{"compound": "ditantalum nitride", "space_group": "P-31m, trigonal", "system": "Cl at the N position (Cl_N) (site 2 of 2), 1 out of 9", "method": "DFT (r2SCAN)", "lattice parameter a [Å]": 5.352, "lattice constant c [Å]": 4.980, "mean distance between the dopant and its 6 nearest neighbours [Å]": 2.370, "relative change in mean atomic volume [%]": 3.333}
{"compound": "SrMgAgAuZn", "space_group": "C2", "method": "DFT (PBEsol)", "lattice parameter a [Å]": 5.985, "cell parameter along the b axis [Å]": 12.27, "lattice constant c [Å]": 4.085, "volumetric mass density [g/cm³]": 7.290, "mean nearest-neighbour distance [Å]": 2.750, "mean bond length at the Ag site for 5-fold coordination [Å]": 2.811}
{"compound": "Cr7Se8", "space_group": "C2/m, monoclinic", "system": "S at the Se position (S_Se) (site 1 of 3), 1 out of 16", "method": "DFT (PBEsol)", "lattice parameter a [Å]": 11.59, "cell parameter along the b axis [Å]": 7.304, "lattice constant c [Å]": 8.298, "mean distance between the dopant and its 6 nearest neighbours [Å]": 2.466, "relative change in mean atomic volume [%]": -2.120}
{"compound": "InGa2Al3As6", "space_group": "R3, rhombohedral", "system": "P at the As position (P_As) (site 2 of 4), 1 out of 24", "method": "DFT (r2SCAN)", "lattice parameter a [Å]": 7.005, "lattice constant c [Å]": 19.96, "mean distance between the dopant and its 4 nearest neighbours [Å]": 2.430, "relative change in mean atomic volume [%]": -0.441}
{"compound": "BaZrAs2O8", "space_group": "P-3, trigonal", "system": "Si at the As position (Si_As), 1 out of 6", "method": "DFT (r2SCAN)", "lattice parameter a [Å]": 5.358, "lattice constant c [Å]": 7.578, "mean distance between the dopant and its 4 nearest neighbours [Å]": 1.622, "relative change in mean atomic volume [%]": 0.139}
{"compound": "ordered Cd0.6Hg0.4Te", "space_group": "Cm, monoclinic", "system": "Sb at the Te position (Sb_Te) (site 2 of 5), 1 out of 15", "method": "DFT (r2SCAN)", "lattice parameter a [Å]": 15.39, "cell parameter along the b axis [Å]": 4.645, "lattice constant c [Å]": 11.34, "mean distance between the dopant and its 4 nearest neighbours [Å]": 2.747, "relative change in mean atomic volume [%]": -0.378}
{"compound": "Y5ScN6", "space_group": "C2/m, monoclinic", "method": "DFT (r2SCAN)", "lattice parameter a [Å]": 5.924, "cell parameter along the b axis [Å]": 10.26, "lattice constant c [Å]": 5.920}
{"compound": "MgZr4Cu", "space_group": "P4/mmm, tetragonal", "method": "DFT (r2SCAN)", "lattice parameter a [Å]": 3.166, "lattice constant c [Å]": 12.74}
{"compound": "ordered AgInS1.5Te0.5", "space_group": "C2, monoclinic", "system": "As at the Te position (As_Te), doped with 12.5% arsenic", "method": "hybrid DFT (HSE06)", "lattice parameter a [Å]": 13.03, "cell parameter along the b axis [Å]": 6.006, "lattice constant c [Å]": 6.112, "mean distance between the dopant and its 4 nearest neighbours [Å]": 2.628, "relative change in mean atomic volume [%]": -0.664}
{"compound": "ordered Hf0.75Ti0.25S1.75Se0.25", "space_group": "Cm, monoclinic", "system": "Bi at the Hf position (Bi_Hf) (next to 4 S and 2 Se), 1 out of 9", "method": "r2SCAN+D3(BJ)", "remark": "doubtful", "lattice parameter a [Å]": 13.34, "relative change in mean atomic volume [%]": 1.144}
{"compound": "CaAcOsO6", "space_group": "P312, trigonal", "system": "Br at the O position (Br_O), 1 out of 18", "method": "DFT (r2SCAN)", "lattice parameter a [Å]": 5.564, "lattice constant c [Å]": 5.268, "mean separation between the doped site and its nearest neighbour (NN) [Å]": 2.612, "relative change in mean atomic volume [%]": 2.764}
{"compound": "Zr4PtIn3", "space_group": "P4/mmm", "method": "DFT (r2SCAN)", "lattice parameter a [Å]": 3.130, "lattice constant c [Å]": 17.15, "volumetric mass density [g/cm³]": 8.937, "mean nearest-neighbour distance [Å]": 3.040, "mean bond length at the In site for 12-fold coordination [Å]": 3.142}